Calculated properties

## Co2MnIn (space group P4/mmm)
r²SCAN results
nearest neighbours (Co–Mn): 2.53 Å
nearest neighbours (Co–In): 2.67 Å